First-principles data

Calculations on an O atom (bonded to 1 In, 1 Ga and 1 Zn; 3.86 Å from the defect) at interstitial H (charge +1; as a hydroxyl; nearest metals Zn at 2.4 Å, In at 2.4 Å, Zn at 2.5 Å, Zn at 2.7 Å and Zn at 2.7 Å) in a-InGaZnO (In:Ga:Zn = 1:3:2) with LAK on r2SCAN geometries (remark: such values missed their lab check; a learned potential made the glass) yield a quadrupole coupling C_Q of ¹⁷O of 4.94 MHz.
Calculations on an O atom (bonded to 1 In and 2 Ga at 1.80 to 2.10 Å) in amorphous In-Ga-Zn oxide (In:Ga:Zn = 1:2:1) (defect-free, quenched sample 1) with DFT-r2SCAN (remark: such values missed their lab check; a learned potential made the glass) yield a quadrupole coupling C_Q of ¹⁷O of 3.81 MHz and a field-gradient asymmetry η of 0.46.
Calculations on an O atom (bonded to 2 In and 1 Ga; 3.96 Å from the defect) at an O vacancy holding one H (charge +1; as H on metal; the missing O was bonded to 1 In, 1 Ga and 2 Zn; nearest metals Zn at 2.1 Å, Ga at 2.1 Å, In at 2.1 Å, Zn at 2.3 Å and Zn at 3.3 Å) in non-crystalline InGaZnO4 with HSE06 on r2SCAN geometries (remark: such values missed their lab check; a learned potential made the glass) yield a quadrupole coupling C_Q of ¹⁷O of 4.01 MHz.
Calculations on an O atom (bonded to 1 In and 3 Ga; 2.52 Å from the defect) at an O vacancy (charge +2; the missing O was bonded to 2 In and 2 Ga; nearest metals Ga at 2.0 Å, In at 2.4 Å, In at 3.0 Å, Ga at 3.1 Å and In at 3.3 Å) in indium gallium oxide (amorphous, 1 In per 5 Ga) with DFT-r2SCAN (remark: such values missed their lab check; a learned potential made the glass; includes a lasting rearrangement of the glass) yield a quadrupole coupling C_Q of ¹⁷O of 4.41 MHz and a field-gradient asymmetry η of 0.53.
Calculations on an O atom (neighbours Zn at 1.95 Å (which has 3 O), In at 2.06 Å (4 O), In at 2.12 Å (5 O); 2.58 Å from the defect) at interstitial H (charge -1; as H on metal; nearest metals Zn at 1.6 Å, In at 2.1 Å, In at 2.3 Å, Zn at 2.6 Å and Zn at 3.1 Å) in indium zinc oxide (amorphous, 1 In per 1 Zn) with HSE06 on r2SCAN geometries (remark: such values missed their lab check; a learned potential made the glass; usually not the lowest form at this charge; includes a lasting rearrangement of the glass) yield a quadrupole coupling C_Q of ¹⁷O of 4.61 MHz and a field-gradient asymmetry η of 0.14.
With DFT-r2SCAN, we obtain for an O atom (bonded to 2 In and 1 Ga; 3.78 Å from the defect) at interstitial H (charge -1; as a hydroxyl; nearest metals Ga at 2.5 Å, Ga at 2.7 Å, In at 2.8 Å, In at 3.0 Å and Ga at 3.2 Å) in a-InGaZnO (In:Ga:Zn = 2:3:1) (remark: such values missed their lab check; a learned potential made the glass; it may ionize in a larger cell; metals trap two of the electrons, and in HSE06 such forms are almost never as stable as charge +1) a quadrupole coupling C_Q of ¹⁷O of 5.36 MHz and a field-gradient asymmetry η of 0.24.
Calculations on an O atom (bonded to 3 Ga at 1.86 to 2.07 Å) in gallium zinc oxide (amorphous, 5 Ga per 1 Zn) (defect-free, quenched sample 1) with r2SCAN with semicore states (remark: such values missed their lab check; a learned potential made the glass) yield a quadrupole coupling C_Q of ¹⁷O of -4.69 MHz.
Calculations on an O atom (bonded to 4 Ga at 1.97 to 2.24 Å) in non-crystalline Ga2O3 (defect-free, quenched sample 2) with DFT-r2SCAN (remark: such values missed their lab check; a learned potential made the glass) yield a quadrupole coupling C_Q of ¹⁷O of 2.99 MHz and a field-gradient asymmetry η of 0.62.